DFT results

Calculations on the gold–sodium complex (Au_Si–Naᵢ) in diamond cubic elemental silicon (charge +1, spin 1/2, about Cs symmetry, nucleus: Si with 4 Si at 2.35 to 2.44 Å and 1 Na at 2.79 Å, 4.55 Å from the atom with the most spin, mean of 2 alike) with PBEsol on HSE06 geometries (remark: the ground state is unsure) yield a net spin on the atom (in its Voronoi cell) of 0.018 electrons.
With harmonic transition-state theory on rev-vdW-DF2, we obtain for the reaction SiF3I* → SiF3* + I* on Si-terminated Mo5Si3(110) (remark: this method missed its lab check on barriers) a log10 of the forward rate constant in s⁻¹ (200 °C) of 11.0, a log10 of the forward rate constant in s⁻¹ (300 °C) of 11.3, a log10 of the forward rate constant in s⁻¹ (400 °C) of 11.4, a log10 of the backward rate constant in s⁻¹ (300 °C, per site at unit coverages) of -4.4 and a log10 of the reaction probability per collision from the gas (300 °C) of -1.9.
With PBEsol, we obtain for grain boundary diffusion of Mn along the Σ5 (310)[001] symmetric tilt grain boundary in fcc Cu (remark: the same calculation in r2SCAN missed its lab check) a migration barrier of the pair of substitutional Mn and a vacancy on Cu sites (along [001]) of 1.10 eV, a migration barrier of the pair of substitutional Mn and a vacancy on Cu sites (along [1-30]) of 1.13 eV, a migration barrier of the Mn interstitial or interstitialcy (along [001]) of 1.07 eV and a migration barrier of the Mn interstitial or interstitialcy (along [1-30]) of 1.18 eV.
With rev-vdW-DF2//r²SCAN+rVV10, we obtain for the etch step (*O)SiF3 + HF(g) + H2O(g) → *OH + H2O(g) + SiF4(g) (HF breaking the last Si-O back bond, with H2O as the proton's relay; once the site has reacted with 2 HF) on amorphous SiO₂ terminated with free OH groups at 1.4 per nm² (at the Si that starts bonded to F at 1.56, F at 1.57, F at 1.58 and O at 1.59 Å, whose 1.59 Å bond breaks, 1.45 nm² cell) (remark: not checked against measurements; one patch of a glass that a learned potential made; one site of one small amorphous model; the surface is metastable, as it has a lower form) a co-adsorption energy of both molecules before reaction (negative if bound) of -1.23 eV, a reaction energy (from the separated reactants to the separated products) of -0.03 eV, a reaction energy (from the separated reactants to the adsorbed products, before desorption) of -1.09 eV and a desorption energy of both gaseous products of 1.06 eV.
Calculations on dissociation of adsorbed Si₃H₈ into adsorbed SiH₃SiH₂ and SiH₃ on the Si-terminated (112) surface of tetragonal WSi₂ carrying 14.5 F atoms per nm² (1.24 nm² cell) with rev-vdW-DF2 (remark: this method missed its lab check on clean surfaces' barriers; the surface itself rearranges; the layer rearranges into a lower form than its reference; the layer has a lower arrangement that the search missed; counts from the reactant's rearranged layer; may include a further rebuilding of the surface; a lower path may have been missed; only an estimate, as no saddle converged) yield an activation barrier from the adsorbed reactant of 2.46 eV.
Calculations on the first transition state in the aqueous cleavage of the Ge-N bond of GeF3-NH2 (a cluster model of the oxidised surface of a nitride of Ge) by acid hydrolysis with H3O⁺ (3 further explicit waters, etchant at 1 mol/L, associative path; at this point: Ge-O forms) with B3LYP-D4/C-PCM yield a Ge-N distance (bond to the leaving group) of 1.796 Å, a magnitude of the imaginary frequency of 71 cm-1, a Ge-O distance (forming bond) of 3.413 Å and an angle between the forming bond and the bond to the leaving group of 64 degrees.
Calculations on the recoil ejection of Ti from the surface of O-substituted TiN(100) (1.4 O per nm² on N sites), initially bare (kick along the outward normal to the Ti atom, which has 4 Ti-N and 1 Ti-O bonds to the surface and lies 0.20 Å below the highest atom, 0.71 nm² cell at 0 K, one trajectory after a recoil of 8.854 eV) with r²SCAN molecular dynamics yield a kinetic energy of the Ti along the normal (at 9.01 fs) of 7.89 eV, a kinetic energy of the Ti along the normal (at 18.96 fs) of 6.38 eV, a kinetic energy of the Ti along the normal (at 28.37 fs) of 4.66 eV, a kinetic energy of the Ti along the normal (at 42.15 fs) of 2.81 eV, a kinetic energy of the Ti along the normal (at 58.84 fs) of 1.67 eV and a kinetic energy of the Ti along the normal (at 81.29 fs) of 1.06 eV.
With PBEsol, we obtain for the band of the N-H stretch of hydrogen-bonded NH bonded to two B and Si (one mode per cell) at the reacting site after the step N-H* + B2H6 → N-B2H5* + H2 on β-Si₃N₄(0001) with surface densities of 6.0 nm⁻² for NH₂ and 6.0 nm⁻² for NH (1.5 nm² cell) (remark: not checked against measurements; the product may have lower forms; rough, from few k-points) an infrared intensity (per cell, summed over both in-plane directions) of 1600 km/mol.
Calculations on a Ga atom (bonded to 4 O; 3.76 Å from the defect) at an O vacancy holding two H (charge 0; as two H on metals; the missing O was bonded to 3 In and 1 Zn; nearest metals In at 2.2 Å, Zn at 2.2 Å, In at 2.3 Å, In at 2.5 Å and Ga at 3.2 Å) in amorphous In-Ga-Zn oxide (In:Ga:Zn = 4:1:1) with r2SCAN (remark: not checked against measurements; a learned potential made the glass; with the core hole its sign may differ) yield an initial-state Ga 1s binding-energy shift (relative to its element's mean in the defect-free film) of -0.11 eV and an initial-state Ga 1s binding-energy shift (relative to the same atom without the defect) of -0.02 eV.
With r²SCAN+rVV10, we obtain for cubic rocksalt (B1) ZnO with sodium and aluminum substituting 8.33% and 8.33% of the cations, respectively (stress-free, one quasi-random Zn40Na4Al4O48 cell) a volume per cation site of 19.19 Å³.
Calculations on Ti(OiPr)4 adsorbed on bare Pd(111) (coverage 0.61 per nm², intact) with rev-vdW-DF2 yield a shortest bond from adsorbate O to surface Pd of 2.27 Å.
Calculations on an ordered monolayer of the sulfonic acid C4H10O3S (R-SO3H → RSO3* + H*, R = butyl, H* on a surface anion) on bare β-Ga2O3(010) (1.46 molecules per nm², 1 per cell) with BEEF-vdW on rev-vdW-DF2 geometries (remark: this kind of calculation missed its lab check; such changes were mostly too negative) yield a change in work function on coating (the step in the vacuum level, with no band bending) of -0.52 eV.